Simulation summary

1. cesium silver carbide (CsAgC2) (P4_2/mmc, #131): DD-RSH-CAM computed largest Eg near the Fermi energy 4.917 eV, computed electronic gap between occupied and empty levels 4.917 eV
2. SiO2 (C2/c): RS-DDH computed largest Eg near the Fermi energy 10.11 eV, computed electronic gap between occupied and empty levels 10.11 eV [experiment: SiO2 (phase not stated): band gap 9.0 eV (300 K)]
3. lithium calcium technetium hydride (LiCa2TcH6) (Fm-3m, #225), Mn incorporated on the Tc sublattice (MnTc), 1 in 4: HSE06 computed largest Eg near the Fermi energy 3.221 eV, computed electronic gap between occupied and empty levels 3.221 eV
4. Ba2HFBr2 (P-4m2, #115), Se incorporated on the Br sublattice (SeBr), 1 in 8: HSE06 computed largest Eg near the Fermi energy 3.103 eV, computed electronic gap between occupied and empty levels 1.237 eV, total magnetic moment per cell 1 μ_B, max. atomic spin moment ms 0.480 μ_B
5. RbLi2SbSe4 (I-42m, #121), neutral Kr interstitial (Kr_i), 64-atom cell: SCAN computed largest Eg near the Fermi energy 1.650 eV, computed electronic gap between occupied and empty levels 1.650 eV
6. Rh2O3(II)-type aluminum(III) oxide, Er incorporated on the Al sublattice (ErAl), 1 in 16: HSE06 (remark: doubtful) computed largest Eg near the Fermi energy 6.872 eV [experiment: undoped Al2O3 (hR10, R-3c): band gap 8.7 eV (ceramic, >99% purity)]
7. ordered SnS0.75SeTe0.25 (Pm, #6), neutral S-on-Se antisite defect (SSe) (site 2 of 4), 24-atom cell: PBEsol0 computed largest Eg near the Fermi energy 0.912 eV, computed electronic gap between occupied and empty levels 0.912 eV
8. indium gallium selenide (In5GaSe6) (P3m1, #156): DD-r2SCANH computed largest Eg near the Fermi energy 1.347 eV, computed electronic gap between occupied and empty levels 1.347 eV
9. gallium aluminum antimonide (Ga2AlSb3) (Pmm2, #25), Cd incorporated on the Ga sublattice (CdGa) (site 2 of 3), 1 in 8: HSE06 computed largest Eg near the Fermi energy 0.640 eV, computed electronic gap between occupied and empty levels 0.000 eV
10. BaSr8As6 (R-3), neutral As interstitial, 30-atom cell: HSE06 computed largest Eg near the Fermi energy 0.745 eV, computed electronic gap between occupied and empty levels 0.141 eV, total magnetic moment per cell 1 μ_B, max. atomic spin moment ms 0.238 μ_B
11. monoclinic indium digermanate, Cr incorporated on the Ge sublattice (CrGe), 1 in 8: r2SCAN+rVV10 computed largest Eg near the Fermi energy 1.300 eV, computed electronic gap between occupied and empty levels 1.214 eV [experiment: undoped In2Ge2O7 (C2/m): band gap 4.43 eV]
12. α-lanthanum metaborate: vdW-DF2 computed largest Eg near the Fermi energy 4.631 eV, computed electronic gap between occupied and empty levels 4.631 eV